adsorbed MoCl5 on Mo(110) with preadsorbed Cl at 5.3 atoms/nm² (slab area 1.12 × 10⁻¹⁴ cm² per cell) was studied in rev-vdW-DF2 (remark: the layer rearranges into a higher form than its reference, and a lower one may exist; it may split as it lands), where its nearest-neighbour distance from adsorbate Mo to surface Mo equals 2.74 Å, its shortest adsorbate-to-substrate Cl–Mo bond distance equals 2.45 Å and its d_max(Mo-Cl) within the adsorbate equals 2.47 Å.